r²SCAN+rVV10 predicts that CrI2 [#162] has a magnetic moment per atom of 1.33 μ_B/atom.

HSE06 predicts that Cs2Li4Te2Se [#139] has a computed lowest direct bandgap of 3.08 eV.

r2SCAN predicts that NaHSO4 [Cc] has an electronic part of the relative permittivity at the r²SCAN level of 2.18.

HSE06 gives cubic CsHgCl3 a computed lowest direct bandgap of 2.01 eV.